{"compound": "BaSrTi2O6", "space_group": "Fm-3m", "system": "+1.5% biaxial strain in the (110) plane, other dimensions held", "method": "PBE", "energy relative to the unstrained cell [meV/atom]": 6.498, "mean in-plane stress, positive in tension [GPa]": 5.610}
{"compound": "MoS8W3", "space_group": "P-6m2", "system": "-0.75% isotropic strain within the (0001) plane", "method": "PBE+D3(BJ)", "lattice constant a [Å]": 3.129, "lattice constant c [Å]": 24.32, "density [g/cm³]": 7.278, "mean distance to the nearest neighbour [Å]": 2.401, "shortest distance from S to its first shell of neighbours [Å]": 2.395, "longest distance from S to its first shell of neighbours [Å]": 2.403}
{"compound": "LaO3Y", "space_group": "C2/m", "system": "biaxially strained by -3% in the (001) plane, cell otherwise fixed", "method": "PW91", "calculated smallest direct gap [eV]": 4.150}
{"compound": "Bi4SeTe5", "space_group": "Cm", "system": "at 4 GPa", "method": "rev-vdW-DF2", "density of states within about 0.2 eV of the Fermi level [states/eV per atom]": 0.105}
{"compound": "SSeZn2", "space_group": "P3m1", "method": "PBEsol", "calculated band gap [eV]": 1.35}
{"compound": "HfNTi", "space_group": "Cmmm", "method": "PBE", "volume [Å³/atom]": 13.9}
{"compound": "AlAs2Ga", "space_group": "P3m1", "method": "PBEsol", "shear modulus (Hill average) [GPa]": 40.03, "Young's modulus (Hill average) [GPa]": 101.0, "elastic constant C11 [GPa]": 129.8, "elastic constant C12 [GPa]": 47.54, "elastic constant C13 [GPa]": 32.81}
{"compound": "GaInN2", "space_group": "Cm", "system": "uniaxial [001] strain of -1.5%", "method": "PBEsol", "electron effective mass [m_e]": 0.07}